Computed values

* CH4N2O (#62): optB88-vdW theoretical band gap 5.28 eV
* monoclinic FOSc (#14), +1% biaxial strain in the (001) plane: GLLB-SC theoretical band gap 7.60 eV
* LaMnGe (Pmmn), spins up-down-up-down: DFT-HSE06 theoretical band gap 0.00 eV
* CoFe6Ni (#187): DFT-PBEsol theoretical band gap 0.00 eV